First-principles data

Within r2SCAN meta-GGA, Rb4CuSi2O7 (space group P-1) is found to have an average phonon frequency of the Rb atoms of 85 cm-1, an average phonon frequency of the Cu atoms of 209 cm-1, an average phonon frequency of the Si atoms of 576 cm-1 and an average phonon frequency of the O atoms of 442 cm-1.
Within r2SCAN+rVV10, Li2Sn(OH)6·2H2O (space group P21/c) is found to have a r.m.s. amplitude of vibration of oxygen parallel to the a axis at 298 K of 0.108 Å, a u_rms(O) along b at 298 K of 0.113 Å, an rms displacement of O along c at 298 K of 0.112 Å, a r.m.s. amplitude of vibration of hydrogen parallel to the a axis at 298 K of 0.158 Å, a u_rms(H) along b at 298 K of 0.151 Å and an rms displacement of H along c at 298 K of 0.160 Å.
Na3Li3Cr2F12 (space group Ia-3d) (at a temperature of 300 K) was studied in r2SCAN+U, where its phononic part of the thermal conductivity equals 2.0 W m-1 K-1, its kL (no isotope scattering) equals 2.1 W m-1 K-1, its κph with boundary scattering for 100 nm grains equals 1.8 W m-1 K-1, its thermal diffusivity α (lattice only) equals 0.67 mm²/s, its constant-volume volumetric heat capacity ρc_v equals 2.94 MJ/(m³ K) and its heat-capacity-weighted phonon–phonon linewidth in per cent of frequency equals 4.8.
Within r2SCAN meta-GGA, K4B2O5 (space group C2/c) is found to have a closest B–O contact distance of 1.36 Å and a closest K–O contact distance of 2.63 Å.
Within r2SCAN meta-GGA, NaIO3 (space group Pnma) is found to have a Fröhlich α (electrons) of 5.28, an electron polaron binding energy Ep of 190 meV, a Fröhlich coupling constant α for holes of 6.74 and a mean LO phonon frequency ωLO of 33 meV.
Negative charge carriers (e⁻) in SeS2 (space group C2) was studied in HSE06 + spin-orbit coupling, where its thermopower at 300 K for a doping level of 1e+18 cm⁻³ equals -499 uV/K, its thermopower at 300 K for a doping level of 1e+19 cm⁻³ equals -304 uV/K, its thermopower at 300 K for a doping level of 1e+20 cm⁻³ equals -138 uV/K and its thermopower at 300 K for a doping level of 1e+21 cm⁻³ equals -80 uV/K.
Within r2SCAN meta-GGA, YScV2O8 (space group I-4m2) (at a temperature of 300 K) is found to have a phononic part of the thermal conductivity of 2.9 W m-1 K-1, a kL (no isotope scattering) of 2.9 W m-1 K-1, a κph with boundary scattering for 100 nm grains of 2.6 W m-1 K-1, a thermal diffusivity α (lattice only) of 1.2 mm²/s, a constant-volume volumetric heat capacity ρc_v of 2.45 MJ/(m³ K) and a heat-capacity-weighted phonon–phonon linewidth in per cent of frequency of 5.0.
Within r2SCAN+U+rVV10, Rb3Mn2Br2Cl5 (space group I4/mmm) is found to have an average phonon frequency of the Rb atoms of 67 cm-1, an average phonon frequency of the Mn atoms of 152 cm-1, an average phonon frequency of the Br atoms of 83 cm-1 and an average phonon frequency of the Cl atoms of 147 cm-1.